Calculated properties

Ir$_{3}$Sn$_{4}$ (R$\bar{3}$m), (10$\bar{1}$1)-oriented surface, t$_{film}$ = 7.1 Å; optPBE-vdW; vacuum work function: 4.49 eV
Fe$_{3}$Pt$_{2}$Pd (P4/mmm), (101)-oriented surface, t$_{film}$ = 10.4 Å; HSE06; vacuum work function: 4.33 eV
Ta2NbWRu2(100) slab (Cmmm, no. 65), 4.4 Å film; r²SCAN; vacuum work function: 4.40 eV
RuNbO4 (P-421m), (001) surface, 11.5 Å film; r²SCAN; vacuum work function: 4.66 eV